First-principles data

[optB88-vdW//rev-vdW-DF2] reaction Ni(dmap)2* → Ni(dmap)* + dmap* on Ni/Si-terminated NiSi(111) precovered with 3.9 I per nm², 1.54 nm² cell, dmap: 1-dimethylamino-2-propoxide (remark: the same calculation in rev-vdW-DF2 missed its lab check on clean surfaces' barriers; the clean surface was searched harder than the layer): ETS(covered) − ETS(clean), both relative to the gas phase = 0.92 eV
[rev-vdW-DF2] SiH3CH3(ads) → SiH2CH3(ads) + H(ads) on Ni-terminated δ-Ni2Si(100) (axes b < a < c), Si-precovered at 13.4 nm⁻², cell cross-section 1.05 nm^2 (remark: this method missed its lab check on clean surfaces' barriers; the surface itself rearranges; it binds differently on the clean surface): ETS(covered) − ETS(clean), both relative to the gas phase = 1.81 eV
[RPBE//rev-vdW-DF2] reaction Ru(chd)(CO)3* → Ru(cyclo[CH2CHCHCHCHCH])(CO)3* + H* on Al-terminated RuAl(100) precovered with 6.2 CH3 per nm², 1.61 nm² cell, chd: 1,3-cyclohexadiene (remark: the barrier may be too high, as the path starts above the reactants' lowest state; it binds differently on the clean surface): ETS(covered) − ETS(clean), both relative to the gas phase = 3.96 eV
[rev-vdW-DF2] the reaction HCHO* → CH2* + O* on Mo(110) precovered with 2.3 (EtCp) per nm², 1.75 nm² cell (remark: this method missed its lab check on clean surfaces' barriers; the clean surface's cell may differ in width): ETS(covered) − ETS(clean), both relative to the gas phase = 0.11 eV